PET-MAD-S 1.6 (machine-learned potential) run on ordered Mg0.5Zn0.5Se (P1) finished: energy relative to the ordered Pmc21 structure = 2.648 meV/atom
BEEF-vdW run on SnPbGe2 (Cm) (remark: doubtful: it includes the strain energy of another functional's geometry) finished: energy relative to the ordered Pmc21 structure = 3.874 meV/atom
AM05 run on In2AsSb (Cm) (remark: doubtful: it includes the strain energy of another functional's geometry) finished: energy relative to the ordered Pmc21 structure = 11.31 meV/atom